Computed values

Compound & Space group & Case & Functional & Remark & Result \\
\hline
PtZn4Co4 & Cm & - & PET-OMat-S (machine-learned potential) & - & isotropic shear modulus μ (Hill approximation) 45.41 GPa; Young's modulus (Voigt–Reuss–Hill average) 122.7 GPa; maximum zone-centre vibrational frequency of the computational cell 222.4 cm⁻¹; mixing enthalpy with respect to I4/mmm PtZn$_{8}$ and I4/mmm PtCo$_{8}$ 37.93 meV atom⁻¹; Poisson's ratio from the Hill-averaged bulk and shear moduli 0.351; longitudinal wave velocity of the polycrystalline aggregate 4.444 km s⁻¹ \\
HfSn2S2Te3Se & P1 & - & HISS & - & calculated bandgap 0.00 eV \\
ordered MoSSe$_{0.75}$Te$_{0.25}$ & Cm, #8 & neutral interstitial Te, pure-element reservoirs, 24-atom supercell & MACE-MPA-0+D3(BJ) (machine-learned potential) & - & energy of formation 2.82 eV \\
SnMo$_{3}$S$_{4}$Se$_{4}$ & P3m1, #156 & As on the S site (site 2 of 4), substitution level 1/12 & HSEsol & - & electronic DOS in a window of about ±0.4 eV centered on the Fermi energy 0.142 states/eV per atom \\
Cu$_{10}$Ag$_{4}$PtNi & Pm, #6 & - & HSE06 & - & calculated bandgap 0.00 eV \\
RuTiBa$_{2}$O$_{6}$ & P4/mmm, #123 & neutral Ru on the Ti site, pure-element reservoirs, 40-atom supercell & r²SCAN & - & energy of formation 6.86 eV \\
SnCu$_{2}$Zr & P6$_{3}$/mmc, #194 & - & SOGGA & - & electronic DOS in a window of about ±0.4 eV centered on the Fermi energy 0.308 states/eV per atom \\
Bi$_{3}$AsS$_{3}$ & P2$_{1}$/m, #11 & neutral vacant Bi site (next to 1 As and 6 S), supercell size: 28 atoms & PBEsol & - & calculated width of the largest electronic gap close to E$_{F}$ 0.317 eV; calculated energy gap between occupied and unoccupied states 0.000 eV \\
L12 Cu$_{3}$Ag(111) & Pm$\bar{3}$m, #221 & 8.6 Å thin film & r2SCAN+rVV10 & doubtful: it includes the strain energy of another functional's geometry & surface energy 1.52 J/m² \\
Y$_{6}$AsSb$_{5}$ & C2/m, #12 & neutral Y on the Sb site (site 2 of 3), supercell size: 36 atoms & mTASK & - & electronic DOS in a window of about ±0.4 eV centered on the Fermi energy 0.239 states/eV per atom \\
ZnCdSn2O6 & R3 & - & r²SCAN & - & hole effective mass m$_{h}$* harmonically averaged over directions 2.118 m_0; isotropic shear modulus μ (Hill approximation) 80.84 GPa; Young's modulus (Voigt–Reuss–Hill average) 211.9 GPa; mixing enthalpy with respect to R3c CdSnO$_{3}$ and R3c ZnSnO$_{3}$ 15.35 meV atom⁻¹; Poisson's ratio from the Hill-averaged bulk and shear moduli 0.310; longitudinal wave velocity of the polycrystalline aggregate 6.410 km s⁻¹ \\
Mn$_{2}$FeS$_{4}$ & Cm, #8 & Zn on the Mn site (6-fold site), substitution level 1/8 & HSE12 & - & total spin magnetic moment of the cell 1.18 μB; largest local magnetic moment (spin contribution) 4.157 μB \\
SiSn & I213 & (110) surface, 10.1 Å film, hydrogen-capped & HSE06 & - & E$_{vac}$ − E$_{CBM}$ 4.17 eV \\
VMnCoS$_{4}$ & Cm, #8 & - & optB88-vdW & - & magnetic moment per atom 0.15 μB per atom \\
SnPb$_{4}$S$_{5}$(010) & C2/m, #12 & 6.2 Å thin film & r²SCAN & - & surface energy 0.56 J/m² \\
Cr & Im-3m & (311) surface, 4.7 Å film & PBEsol & doubtful & electronic DOS in a window of about ±0.2 eV centered on the Fermi energy 1.163 states/eV per atom; spin polarization around the Fermi energy -1.43 %; largest local magnetic moment (spin contribution) 1.962 μB \\